First-principles data

1. Ru(0001)-(2×2) with 0.25 ML of O in hcp sites, C atom (in C8H13Pt; bonded to 3 H and Pt; one of 2 alike) of the adsorbed product of the step Pt(MeCp)Me3 → Pt(MeCp)Me2* + Me*, adsorbed at an areal density of 0.99/nm²: PBEsol ΔSCF on r²SCAN+rVV10 geometries (remark: its lab check passed, but had no case like this; the product may have lower forms) core-level C 1s binding energy (from the Fermi level, calibrated to one measured line) 283.69 eV
2. cubic GaP (F-43m), glide on (001) with slip vector 1/2[110], glide plane in the 1.36 Å interlayer gap: HSE06 on r²SCAN geometries (remark: not checked against measurements) unstable stacking fault energy (relaxed only along the normal) 2847 mJ/m²
3. initially bare Al(111), after adsorbing 4.8 O per nm², removal of one surface atom as Al(g), 0.83 nm² cell: r²SCAN+rVV10 (remark: not checked against measurements; an upper bound) removal energy (at the easiest site found, with any ligands taken from the surface) 4.83 eV
4. a-In–Ga–Zn–O with cation ratio In:Ga:Zn = 1:2:1, Zn atom (bonded to 5 O; 3.44 Å from the defect) at an O vacancy holding one H (charge +1; as H on metal; the missing O was bonded to 1 In, 2 Ga and 1 Zn; nearest metals Zn at 1.9 Å, In at 2.0 Å, Ga at 2.4 Å, Ga at 2.9 Å and Ga at 3.2 Å): DFT (r2SCAN) (remark: not checked against measurements; a learned potential made the glass; includes a lasting rearrangement of the glass; without the cell's charged background, about 0.2 eV higher per unit of positive charge; with the core hole its sign may differ) initial-state Zn 1s binding-energy shift (relative to its element's mean in the defect-free film) 0.05 eV, initial-state Zn 1s binding-energy shift (relative to the same atom without the defect) 0.17 eV
5. amorphous In-Ga mixed oxide with a molar In-to-Ga ratio of 1:5, Ga atom (bonded to 4 O; to 5 O without the defect; 2.35 Å from the defect) at an O vacancy (charge 0; the missing O was bonded to 4 Ga; nearest metals Ga at 1.3 Å, Ga at 1.6 Å, Ga at 2.3 Å, Ga at 2.3 Å and Ga at 3.4 Å): DFT (r2SCAN) (remark: not checked against measurements; a learned potential made the glass; with the core hole its sign may differ) initial-state Ga 1s binding-energy shift (relative to its element's mean in the defect-free film) -0.04 eV, initial-state Ga 1s binding-energy shift (relative to the same atom without the defect) 0.46 eV
6. conversion of the ring species cyclo[CH(CH$_2$CH$_3$)CH$_2$CH$_2$CH$_2$CH$_2$]* to cyclo[C(CH$_2$CH$_3$)CH$_2$CH$_2$CH$_2$CH$_2$]* with release of H* onto Al/Co-terminated CoAl(110): harmonic transition-state theory on optB88-vdW//rev-vdW-DF2 (remark: the same calculation in rev-vdW-DF2 missed its lab check on barriers) log10 of the forward rate constant in s⁻¹ (200 °C) 2.3, log10 of the forward rate constant in s⁻¹ (300 °C) 4.1, log10 of the forward rate constant in s⁻¹ (400 °C) 5.3, log10 of the backward rate constant in s⁻¹ (300 °C, per site at unit coverages) 7.6, log10 of the reaction probability per collision from the gas (300 °C) -6.0
7. zinc-blende InAs (F-43m), Hf on In's site: hybrid DFT (HSE06) distance from the Hf atom to its nearest neighbour, As (charge +1) 2.61 Å, displacement of the Hf atom from the lattice site (charge +1) 0.08 Å
8. aluminum cluster (n = 5) on a bare GaN(10-10) substrate, most stable configuration found, no reaction with the surface: r²SCAN+rVV10 (remark: this method missed its lab check; the program warned about an electronic state) energy to detach one atom as an isolated adatom 0.87 eV
9. MnP-type NiSi (Pnma), Ni on the Si site: DFT (r2SCAN) (remark: not checked against measurements) relaxation volume -1.0 Å³, slope of the formation energy with tensile biaxial strain in the (001) plane 103 meV/%, slope of the formation energy with tensile strain under uniaxial stress along [100] -9 meV/%
10. α-cristobalite SiO2(101) with 4.9 single silanols per nm², reaction O-H* + SiH3(NSi2H6) → O-SiH2(NSi2H6)* + H2 (first ligand exchange), 1.63 nm² cell: transition-state theory on HSE06-D3(BJ)//r²SCAN+rVV10 (remark: r2SCAN+rVV10 missed its lab check on barriers) log10 of the rate of crossing the barrier in s⁻¹ (from the gas at 1 Torr, per free site, 100 °C) -11.1, log10 of the rate of crossing the barrier in s⁻¹ (from the gas at 1 Torr, per free site, 200 °C) -8.9, log10 of the rate of crossing the barrier in s⁻¹ (from the gas at 1 Torr, per free site, 300 °C) -7.4, log10 of the rate of crossing the barrier in s⁻¹ (from the gas at 1 Torr, per free site, 400 °C) -6.3, log10 of the rate constant of crossing the barrier in s⁻¹ (from the adsorbed state, 100 °C) -7.3, log10 of the rate constant of crossing the barrier in s⁻¹ (from the adsorbed state, 200 °C) -3.5
11. CH$_3$C(C)O/Rh(111): optB88-vdW//rev-vdW-DF2 (remark: the same calculation in rev-vdW-DF2 missed its lab check) formation energy (against CH4(g), H2O(g) and H2(g)) 2.92 eV
12. tetragonal (P42/nmc) ZrO2 with Y on 12.5% of the cation sites, Si on 6.25% of the cation sites and compensating vacancies on 3.12% of the O sites, stress-free, one quasi-random Zr26Y4Si2O62 cell: DFT-PBEsol (remark: not checked against measurements) shortest edge of the pseudocubic cell 5.097 Å, middle edge of the pseudocubic cell 5.131 Å, longest edge of the pseudocubic cell 5.132 Å
13. lone aluminum (Al) atom on free-standing monolayer hexagonal BN with a single B vacancy whose 3 surrounding atoms are O-substituted: r²SCAN+rVV10 (remark: this method missed its lab check) binding energy (at its deepest site, against the free atom, positive if bound) 0.51 eV, energy relative to the free atom (at the transition state for passing through) 0.80 eV, energy relative to bulk Al (at its deepest site) 3.22 eV, energy relative to bulk Al (at the transition state for passing through) 4.54 eV, energy relative to an adatom on the pristine sheet (at its deepest site) -0.22 eV, energy relative to an adatom on the pristine sheet (at the transition state for passing through) 1.10 eV
14. amorphous In-Ga-Zn oxide (In:Ga:Zn = 3:1:2), O atom (bonded to 1 In, 2 Ga and 1 Zn; 3.76 Å from the defect) at interstitial H (charge +1; as a hydroxyl; nearest metals In at 2.6 Å, In at 2.7 Å, Ga at 2.9 Å, In at 3.0 Å and Ga at 3.1 Å): DFT (r2SCAN) (remark: not checked against measurements; a learned potential made the glass; without the cell's charged background, about 0.2 eV higher per unit of positive charge; with the core hole its sign may differ) initial-state O 1s binding-energy shift (relative to its element's mean in the defect-free film) 0.44 eV, initial-state O 1s binding-energy shift (relative to the same atom without the defect) 0.04 eV
15. PtSi (Pnma), off-center Cl on the Pt site: RPBE + defect scattering theory (remark: not checked against measurements; the crystal distorts easily, so it may depend on the cell; may depend on the cell's size; another form has nearly the same energy) residual resistivity in the dilute limit (averaged over directions) 52.7 μΩ cm per at.%
16. amorphous Si$_3$N$_4$ surface with 4.3 NH$_2$ nm⁻² and 4.3 NH nm⁻², reaction N-H* + Ru(PhEt)(Et-chd) → N-Ru(Et-chd)(PhEt·H)* (Ru(PhEt)(Et-chd) = (1-ethyl-1,4-cyclohexadiene)(ethylbenzene)ruthenium) at a full inhibitor layer of acetic acid (bound by AcOH + NH2* → C2H3O2* + NH3; 4.3 per nm²), slab cell with a surface area of 1.16 nm²: optB88-vdW//r²SCAN+rVV10 (remark: not checked against measurements; crowded by its periodic images; its edge-sharing tetrahedra may be unusually reactive; one patch of a glass that a learned potential made; the slab has a lower form) activation barrier (from the adsorbed state) 3.31 eV